First-principles data

EAM (force field) run on AgAl6 (space group C2/m) finished: Hill-averaged shear modulus G_H = 26.17 GPa, Young's modulus (Voigt–Reuss–Hill average) = 71.46 GPa
PET-OMAD-S (machine-learned potential) run on monoclinic CdMg3Te4 (space group Pm, monoclinic) finished: Hill-averaged shear modulus G_H = 11.71 GPa, Young's modulus (Voigt–Reuss–Hill average) = 31.74 GPa, maximum phonon frequency at Γ (simulation cell) = 262.2 cm⁻¹, Hill-averaged Poisson ratio = 0.355, aggregate compressional wave velocity V_P = 3.483 km/s, aggregate shear-wave velocity V_S = 1.650 km/s
PBEsol run on rhombohedral Ge5Si7 (space group R3, rhombohedral) finished: Hill-averaged shear modulus G_H = 56.24 GPa, Young's modulus (Voigt–Reuss–Hill average) = 137.9 GPa, C11 = 169.3 GPa, C12 = 47.57 GPa
Stillinger-Weber (force field) run on orthorhombic HgZn2Se3 (space group Imm2, orthorhombic) finished: Hill-averaged shear modulus G_H = 23.99 GPa, Young's modulus (Voigt–Reuss–Hill average) = 63.48 GPa
SevenNet-l3i5 (machine-learned potential) run on hexagonal ScZr4AlN2 (space group P-6m2, hexagonal) finished: Hill-averaged shear modulus G_H = 48.37 GPa, Young's modulus (Voigt–Reuss–Hill average) = 130.0 GPa, C11 = 201.5 GPa, C12 = 110.2 GPa, C13 = 104.0 GPa, C33 = 208.0 GPa
PBE run on In2PAs (space group P-4m2) finished: Hill-averaged shear modulus G_H = 27.58 GPa, Young's modulus (Voigt–Reuss–Hill average) = 70.56 GPa, C11 = 95.86 GPa, C12 = 23.04 GPa, C13 = 41.05 GPa, C33 = 77.77 GPa
PBE run on CaZrO3 (space group P3m1) finished: Hill-averaged shear modulus G_H = 35.36 GPa, Young's modulus (Voigt–Reuss–Hill average) = 97.81 GPa, C11 = 226.9 GPa, C12 = 163.3 GPa, C13 = 87.22 GPa; vs experiment: CaZrO3 (Pnma): Young's modulus 180 GPa (ceramic)
MACE-MPA-0 (machine-learned potential) run on monoclinic LaYNb2O8 (space group P2, monoclinic) finished: Hill-averaged shear modulus G_H = 55.18 GPa, Young's modulus (Voigt–Reuss–Hill average) = 145.8 GPa, maximum phonon frequency at Γ (simulation cell) = 750.4 cm⁻¹, Hill-averaged Poisson ratio = 0.321, aggregate compressional wave velocity V_P = 6.131 km/s, aggregate shear-wave velocity V_S = 3.145 km/s
SevenNet-l3i5 (machine-learned potential) run on In2Ga2AlAs5 (space group R3m) finished: Hill-averaged shear modulus G_H = 26.84 GPa, Young's modulus (Voigt–Reuss–Hill average) = 69.25 GPa, C11 = 93.39 GPa, C12 = 36.09 GPa, C13 = 34.18 GPa, C33 = 99.41 GPa
PET-OMat-S (machine-learned potential) run on Si6Ge3CSn2 (space group Cm) finished: Hill-averaged shear modulus G_H = 41.71 GPa, Young's modulus (Voigt–Reuss–Hill average) = 104.8 GPa, maximum phonon frequency at Γ (simulation cell) = 629.0 cm⁻¹, Hill-averaged Poisson ratio = 0.256, Vickers hardness predicted by an empirical model = 6.298 GPa, aggregate compressional wave velocity V_P = 5.570 km/s
MACE-MPA-0 (machine-learned potential) run on trigonal NiZnInBi (space group P3m1, trigonal) finished: Hill-averaged shear modulus G_H = 25.10 GPa, Young's modulus (Voigt–Reuss–Hill average) = 65.71 GPa, C11 = 88.43 GPa, C12 = 41.39 GPa, C13 = 37.90 GPa, C33 = 105.4 GPa
MACE-MPA-0 (machine-learned potential) run on ZrVS4 (space group Pc) finished: Hill-averaged shear modulus G_H = 29.05 GPa, Young's modulus (Voigt–Reuss–Hill average) = 78.14 GPa, maximum phonon frequency at Γ (simulation cell) = 324.5 cm⁻¹, Hill-averaged Poisson ratio = 0.345, aggregate compressional wave velocity V_P = 5.457 km/s, aggregate shear-wave velocity V_S = 2.657 km/s
PBE+D3(BJ) run on trigonal Nb2W2S5Se3 (space group P3m1, trigonal) finished: Hill-averaged shear modulus G_H = 33.82 GPa, Young's modulus (Voigt–Reuss–Hill average) = 85.10 GPa, C11 = 195.8 GPa, C12 = 53.73 GPa, C13 = 9.17 GPa, C33 = 71.88 GPa
PBEsol+D3 run on monoclinic Hg2ZnTe2S (space group Cm, monoclinic) finished: Hill-averaged shear modulus G_H = 17.34 GPa, Young's modulus (Voigt–Reuss–Hill average) = 47.80 GPa, maximum phonon frequency at Γ (simulation cell) = 338.5 cm⁻¹, Hill-averaged Poisson ratio = 0.379, aggregate compressional wave velocity V_P = 3.423 km/s, aggregate shear-wave velocity V_S = 1.513 km/s
r2SCAN run on SnGeO4 (space group Pmmm) finished: Hill-averaged shear modulus G_H = 112.1 GPa, Young's modulus (Voigt–Reuss–Hill average) = 287.9 GPa, Hill-averaged Poisson ratio = 0.284, aggregate compressional wave velocity V_P = 7.544 km/s, aggregate shear-wave velocity V_S = 4.141 km/s, elastic Debye temperature θ_D = 621.6 K
MACE-MPA-0 (machine-learned potential) run on cubic CsAlS2 (space group Fd-3m, cubic) finished: Hill-averaged shear modulus G_H = 10.05 GPa, Young's modulus (Voigt–Reuss–Hill average) = 27.73 GPa, C11 = 41.02 GPa, C12 = 37.06 GPa, C44 = 24.81 GPa, maximum phonon frequency at Γ (simulation cell) = 474.4 cm⁻¹
GFN1-xTB (tight binding) run on cubic Ti4C3N (space group Pm-3m, cubic) finished: Hill-averaged shear modulus G_H = 136.8 GPa, Young's modulus (Voigt–Reuss–Hill average) = 350.2 GPa, maximum phonon frequency at Γ (simulation cell) = 537.5 cm⁻¹, alloy formation enthalpy from the Fm-3m parent compounds TiN and TiC = -44.51 meV/atom, Hill-averaged Poisson ratio = 0.281, aggregate compressional wave velocity V_P = 9.293 km/s
Stillinger-Weber (force field) run on trigonal HgZnS2 (space group P3m1, trigonal) finished: Hill-averaged shear modulus G_H = 28.08 GPa, Young's modulus (Voigt–Reuss–Hill average) = 76.04 GPa, C11 = 130.3 GPa, C12 = 67.35 GPa, C13 = 63.89 GPa, C33 = 130.0 GPa
PET-OMat-S (machine-learned potential) run on monoclinic Sn3PtSe7S (space group Cm, monoclinic) finished: Hill-averaged shear modulus G_H = 19.75 GPa, Young's modulus (Voigt–Reuss–Hill average) = 48.99 GPa, maximum phonon frequency at Γ (simulation cell) = 278.3 cm⁻¹, alloy formation enthalpy from the R-3m parent compounds Sn3PtS8 and Sn3PtSe8 = 3.342 meV/atom, Hill-averaged Poisson ratio = 0.240, aggregate compressional wave velocity V_P = 3.135 km/s
PET-OMat-S (machine-learned potential) run on trigonal CoAgCu (space group P3m1, trigonal) (remark: not the ground state) finished: Hill-averaged shear modulus G_H = 44.41 GPa, Young's modulus (Voigt–Reuss–Hill average) = 119.5 GPa, C11 = 213.8 GPa, C12 = 107.4 GPa, C13 = 77.91 GPa, C33 = 209.1 GPa
PW91 run on Pd (space group Fm-3m) finished: Hill-averaged shear modulus G_H = 35.97 GPa, Young's modulus (Voigt–Reuss–Hill average) = 100.7 GPa, C11 = 189.4 GPa, C12 = 157.1 GPa, C44 = 60.89 GPa, Hill-averaged Poisson ratio = 0.400; vs experiment: shear modulus 43 GPa (polycrystal, coarse-grained, fully dense), Young's modulus 123 GPa (fcc), C11 226.51 GPa (single crystal, 220 K), C12 176.1 GPa (fcc, 0 K), C44 71.2 GPa (single crystal), Poisson's ratio 0.393 (polycrystal, 291 K, cast)
MACE-MPA-0 (machine-learned potential) run on triclinic Co3RhAg2Cu2 (space group P1, triclinic) finished: Hill-averaged shear modulus G_H = 46.55 GPa, Young's modulus (Voigt–Reuss–Hill average) = 125.7 GPa, maximum phonon frequency at Γ (simulation cell) = 237.3 cm⁻¹, alloy formation enthalpy from the Cm parent compounds Co2AgCu and Rh2AgCu = -17.22 meV/atom, Hill-averaged Poisson ratio = 0.350, aggregate compressional wave velocity V_P = 4.593 km/s
MACE-MPA-0+D3(BJ) (machine-learned potential) run on orthorhombic Cd4Hg4SSeTe6 (space group Pmm2, orthorhombic) finished: Hill-averaged shear modulus G_H = 12.20 GPa, Young's modulus (Voigt–Reuss–Hill average) = 33.29 GPa, maximum phonon frequency at Γ (simulation cell) = 248.4 cm⁻¹, alloy formation enthalpy from the Pmm2 parent compounds Cd8SSeTe6 and Hg8SSeTe6 = 1.958 meV/atom, Hill-averaged Poisson ratio = 0.364, aggregate compressional wave velocity V_P = 2.925 km/s
PET-OMat-S (machine-learned potential) run on orthorhombic Ag2NiSn (space group Pmn21, orthorhombic) finished: Hill-averaged shear modulus G_H = 18.97 GPa, Young's modulus (Voigt–Reuss–Hill average) = 53.44 GPa, Hill-averaged Poisson ratio = 0.409, aggregate compressional wave velocity V_P = 3.579 km/s, aggregate shear-wave velocity V_S = 1.406 km/s, elastic Debye temperature θ_D = 184.5 K
PBE run on triclinic CaAl2Ga2O7 (space group P-1, triclinic) finished: Hill-averaged shear modulus G_H = 40.74 GPa, Young's modulus (Voigt–Reuss–Hill average) = 108.5 GPa, maximum phonon frequency at Γ (simulation cell) = 839.2 cm⁻¹, alloy formation enthalpy from the C2/c parent compounds CaGa4O7 and CaAl4O7 = 3.648 meV/atom, Hill-averaged Poisson ratio = 0.332, aggregate compressional wave velocity V_P = 6.733 km/s
PET-OMat-S (machine-learned potential) run on IrCoSi2 (space group P21) finished: Hill-averaged shear modulus G_H = 80.06 GPa, Young's modulus (Voigt–Reuss–Hill average) = 215.6 GPa, Hill-averaged Poisson ratio = 0.346, aggregate compressional wave velocity V_P = 5.732 km/s, aggregate shear-wave velocity V_S = 2.780 km/s, elastic Debye temperature θ_D = 402.7 K
MACE-MPA-0 (machine-learned potential) run on trigonal In2GaAlSb4 (space group P3m1, trigonal) finished: Hill-averaged shear modulus G_H = 20.98 GPa, Young's modulus (Voigt–Reuss–Hill average) = 54.30 GPa, C11 = 72.23 GPa, C12 = 33.46 GPa, C13 = 24.41 GPa, C33 = 86.84 GPa
PET-OMat-S+D3(BJ) (machine-learned potential) run on cubic Hg4Te3Se (space group P-43m, cubic) finished: Hill-averaged shear modulus G_H = 12.91 GPa, Young's modulus (Voigt–Reuss–Hill average) = 34.92 GPa, maximum phonon frequency at Γ (simulation cell) = 148.1 cm⁻¹, alloy formation enthalpy from the F-43m parent compounds HgSe and HgTe = 4.546 meV/atom, Hill-averaged Poisson ratio = 0.352, aggregate compressional wave velocity V_P = 2.700 km/s
PBEsol run on cubic ScIn3N4 (space group Pm-3m, cubic) finished: Hill-averaged shear modulus G_H = 108.6 GPa, Young's modulus (Voigt–Reuss–Hill average) = 272.5 GPa, alloy formation enthalpy from the Fm-3m parent compounds ScN and InN = 58.35 meV/atom, Hill-averaged Poisson ratio = 0.255, aggregate compressional wave velocity V_P = 6.612 km/s, aggregate shear-wave velocity V_S = 3.792 km/s
MACE-MPA-0+D3(BJ) (machine-learned potential) run on cubic In4Sb3P (space group P-43m, cubic) finished: Hill-averaged shear modulus G_H = 17.40 GPa, Young's modulus (Voigt–Reuss–Hill average) = 46.59 GPa, maximum phonon frequency at Γ (simulation cell) = 287.5 cm⁻¹, alloy formation enthalpy from the F-43m parent compounds InSb and InP = 15.94 meV/atom, Hill-averaged Poisson ratio = 0.339, Vickers hardness predicted by an empirical model = 2.627 GPa
SevenNet-l3i5 (machine-learned potential) run on rhombohedral Ga2AlInO6 (space group R3, rhombohedral) finished: Hill-averaged shear modulus G_H = 84.52 GPa, Young's modulus (Voigt–Reuss–Hill average) = 220.3 GPa, maximum phonon frequency at Γ (simulation cell) = 656.3 cm⁻¹, alloy formation enthalpy from the R32 parent compounds GaAlO3 and GaInO3 = 7.967 meV/atom, Hill-averaged Poisson ratio = 0.303, aggregate compressional wave velocity V_P = 7.054 km/s
PET-OMat-S (machine-learned potential) run on tetragonal HfZrTiN3 (space group I4mm, tetragonal) finished: Hill-averaged shear modulus G_H = 137.6 GPa, Young's modulus (Voigt–Reuss–Hill average) = 348.4 GPa, C11 = 449.5 GPa, C12 = 199.3 GPa, C13 = 127.2 GPa, C33 = 436.3 GPa